r2SCAN run on tetragonal lanthanum(III) molybdate [No. 113] finished: electronic permittivity = 3.17, ionic permittivity = 5.86, refractive index = 1.78, birefringence = 0.048, reflectance below the gap = 0.079, electronic polarisability = 32.4 Å³ per formula unit
HSE06 run on orthorhombic potassium yttrium borohydride [No. 63] finished: electronic permittivity = 2.27, refractive index = 1.51, birefringence = 0.001, reflectance below the gap = 0.041, electronic polarisability = 17.9 Å³ per formula unit
HSE06 run on rhombohedral Sc2AlMoO6 [No. 146] finished: electronic permittivity = 4.38, refractive index = 2.09, birefringence = 0.060, reflectance below the gap = 0.125, electronic polarisability = 13.7 Å³ per formula unit
r2SCAN+rVV10 and PBEsol+U run on rhombohedral Ba3MnUS6 [No. 167] finished: electronic permittivity = 6.49, ionic permittivity = 10.0, refractive index = 2.55, birefringence = 0.261, reflectance below the gap = 0.190, electronic polarisability = 44.0 Å³ per formula unit
r2SCAN run on monoclinic SrAl2SiO6 [No. 15] finished: electronic permittivity = 2.70, ionic permittivity = 5.24, refractive index = 1.64, birefringence = 0.042, reflectance below the gap = 0.059, electronic polarisability = 11.3 Å³ per formula unit
HSE06 run on YWN3 [Ama2] finished: electronic permittivity = 6.25, refractive index = 2.50, birefringence = 0.145, reflectance below the gap = 0.184, electronic polarisability = 11.2 Å³ per formula unit
r2SCAN run on Cu2GaAlSe4 [I-42m] finished: electronic permittivity = 8.22, ionic permittivity = 2.22, refractive index = 2.87, birefringence = 0.082, reflectance below the gap = 0.233, electronic polarisability = 29.3 Å³ per formula unit [experiment: CuAl0.5Ga0.5Se2 (alloy, I-42d): electronic permittivity 6.48 (single crystal, in the basal plane, from reflectivity at 3000-4000 cm-1, infrared reflectivity)]
HSE06 run on CaYAgTe2Se [Cmcm] finished: electronic permittivity = 8.02, refractive index = 2.83, birefringence = 0.084, reflectance below the gap = 0.229, electronic polarisability = 27.3 Å³ per formula unit